a vacant Si site near the interface between a pseudomorphic Si0.5Ge0.5 layer and its Si(001) substrate (Δz = 2.0 Å into Si from interface 1, site with coordination 4 (all Si)) was studied in r²SCAN (remark: one site in one model; shallow levels aren't counted; a nearby site is lower; a lower state of another sort isn't counted), where its stable defect charge at EF − EV = 0, with EV that of Si0.5Ge0.5 equals 0.00 e and its lowest-energy charge state with the Fermi level at the Si0.5Ge0.5 CBM equals -2 e. a Si₂Ge≡Si• centre near the interface of SiO2 on Si0.5Ge0.5(001) pseudomorphically strained to Si (0.8 Å from interface 2 on the Si0.5Ge0.5 side) was studied in HISS (remark: one site in one model; shallow levels aren't counted), where its stable defect charge at EF − EV = 0, with EV that of Si0.5Ge0.5 equals 0.00 e and its lowest-energy charge state with the Fermi level at the Si0.5Ge0.5 CBM equals -1 e.